First-principles data

According to r2SCAN, a neutral Y vacancy (next to 4 Se and 2 Te) in YAgSeTe in Cmm2 (32-atom cell, from the pure elements) has a formation energy of 6.95 eV.
At the PET-OMAD-S (machine-learned potential) level, neutral antisite aluminum on the gold sublattice (Al_{Au}) (5-fold site) in Al2Au2Sr in P4/nmm (40-atom simulation cell, with respect to the elemental phases) shows a formation energy of 1.25 eV.
At the MACE-MPA-0 (machine-learned potential) level, a neutral Ta-on-Mo antisite (site 3 of 5) in TaMo10 in C2/m (33-atom cell, Ta-rich) shows a formation energy of -0.55 eV.
At the r2SCAN level, the neutral tungsten vacancy (V_{W}) (6-fold site) in W2AgYO8 in C2/m (24-atom simulation cell, with respect to the elemental phases) shows a formation energy of 12.40 eV.
At the r2SCAN level, neutral carbon at an interstitial site (C_{i}) in Ta5BGe3 in P63/mcm (36-atom simulation cell, with respect to the elemental phases) shows a formation energy of 2.60 eV.
At the PBEsol level, a neutral Rh vacancy in Rh2NiGa3 in P4/mmm (24-atom cell, from the pure elements) shows a formation energy of 1.34 eV.
According to r2SCAN, neutral antisite copper on the tin sublattice (Cu_{Sn}) (site 2 of 3) in Sn6CuAu3Ni2 in P-3m1 (36-atom simulation cell, with respect to the elemental phases) has a formation energy of 1.17 eV.
At the r2SCAN level, the neutral barium vacancy (V_{Ba}) (4-fold site) in PtBa3O4 in I4/mmm (32-atom simulation cell, with respect to the elemental phases) (remark: doubtful: two programs disagree under PBEsol) shows a formation energy of 3.99 eV.
At the HSE06 level, the neutral cobalt vacancy (V_{Co}) in CoRu3Sc2 in R-3m (24-atom simulation cell, with respect to the elemental phases) (remark: doubtful: it includes the strain energy of another functional's geometry) shows a formation energy of 1.97 eV.
According to vdW-DF3-opt1, neutral neon at an interstitial site (Ne_{i}) in Sn3Y2Sb in I41/amd (24-atom simulation cell, with respect to the elemental phases) (remark: doubtful: it includes the strain energy of another functional's geometry) has a formation energy of 2.61 eV.
According to rev-vdW-DF2, the neutral oxygen vacancy (V_{O}) (site 6 of 8) in ZrHfGe2O8 in Pm (24-atom simulation cell, with respect to the elemental phases) (remark: doubtful: it includes the strain energy of another functional's geometry) has a formation energy of 4.63 eV.
According to TPSS, a neutral N vacancy (next to 3 Ga and 3 In) in In3GaN4 in R-3m (32-atom cell, from the pure elements) (remark: doubtful: it includes the strain energy of another functional's geometry) has a formation energy of 1.24 eV.
According to N12, the neutral zirconium vacancy (V_{Zr}) in Zr2Hf in P6/mmm (36-atom host supercell, Zr-rich regime) (remark: doubtful: it includes the strain energy of another functional's geometry) has a formation energy of 2.80 eV.
According to PBEsol, a neutral Ga vacancy (5-fold site) in Mg3Ga2O6 in R3m (33-atom cell, from the pure elements) has a formation energy of 9.04 eV.
According to r2SCAN, a neutral oxygen self-interstitial (O_{i}) in ZnCdSc4O8 in F-43m (28-atom simulation cell, with respect to the elemental phases) has a formation energy of 1.41 eV.
According to PBEsol, neutral antisite aluminum on the yttrium sublattice (Al_{Y}) in AlYO3 in R-3c (40-atom simulation cell, with respect to the elemental phases) has a formation energy of 3.31 eV.
At the r2SCAN+rVV10 level, a neutral W-on-Ni antisite in WNi2 in P6/mmm (36-atom cell, Ni-rich) shows a formation energy of 1.86 eV.
At the SevenNet-0 (machine-learned potential) level, a neutral I-on-Br antisite in Cs2PdI2Br4 in I4/mmm (36-atom cell, from the pure elements) shows a formation energy of 0.32 eV.
At the r2SCAN+SOC level, a neutral Se vacancy in PtBi2Se in R-3m (28-atom cell, from the pure elements) (remark: doubtful: it includes the strain energy of another functional's geometry) shows a formation energy of 0.60 eV.
At the PBEsol level, a neutral gallium self-interstitial (Ga_{i}) in TiGaCr3Se8 in R3m (26-atom simulation cell, with respect to the elemental phases) shows a formation energy of 0.91 eV.
At the SG4 level, the neutral antimony vacancy (V_{Sb}) (site 1 of 4) in In5AsSb4 in Cm (30-atom simulation cell, with respect to the elemental phases) (remark: doubtful: it includes the strain energy of another functional's geometry) shows a formation energy of 2.20 eV.
At the r2SCAN level, a neutral Zr vacancy in ZrVO4 in C2/m (36-atom cell, from the pure elements) (remark: doubtful: two programs disagree under PBEsol) shows a formation energy of 8.91 eV.
At the PBEsol level, a neutral W vacancy in W2Ir9Pt in P4/mmm (48-atom cell, from the pure elements) shows a formation energy of 3.36 eV.
According to PET-OMat-S (machine-learned potential), the neutral platinum vacancy (V_{Pt}) (site 2 of 5) in Pt5S4Se5Te in P3m1 (45-atom simulation cell, with respect to the elemental phases) (remark: doubtful: it includes the strain energy of another functional's geometry) has a formation energy of 3.48 eV.